Computed values

CTe2 (space group Pnma) | HSE06+D3 | volume: 38.2 Å³ per atom
monoclinic Ta2Se3 (space group P21/m) | PBEsol | volume: 19.4 Å³ per atom
hexagonal AlPdMg2 (space group P63/mmc) | r²SCAN | volume: 18.0 Å³ per atom
tetragonal GaZn3Sr (space group I4mm), -0.75% biaxial strain in the (110) plane | PET-OMAD-S (machine-learned potential) | volume: 19.4 Å³ per atom
orthorhombic AlGaS3 (space group Cmc21), -1.5% biaxial strain in the (010) plane | r²SCAN+D3(BJ) | volume: 19.0 Å³ per atom
trigonal RhLiSe2 (space group P-3m1) | WC | volume: 17.7 Å³ per atom
Hf3CdC2 (space group P63/mmc), +2.4% biaxial strain in the (11-20) plane | PBEsol | volume: 16.1 Å³ per atom
tetragonal Al5CoRu5Nb (space group I-4m2) | SevenNet-l3i5 (machine-learned potential) | volume: 13.9 Å³ per atom